First-principles data

molybdenum in Im-3m, #229, ordered Ta-for-Mo substitution (1 per 16 Mo sites), neutral Mo15Ta cell of symmetry Pm-3m, in tension along [100], other stresses relaxed by DFT-r2SCAN => distance between the Mo-Mo neighbours that the load stretches most (at 0% tensile strain) 3.178 Å, distance between the Mo-Mo neighbours that the load stretches most (at 1% tensile strain) 3.211 Å, distance between the Mo-Mo neighbours that the load stretches most (at 2.5% tensile strain) 3.261 Å, distance between the Mo-Mo neighbours that the load stretches most (at 5% tensile strain) 3.346 Å, distance between the Mo-Mo neighbours that the load stretches most (at 7.5% tensile strain) 3.430 Å, distance between the Mo-Mo neighbours that the load stretches most (at 10% tensile strain) 3.515 Å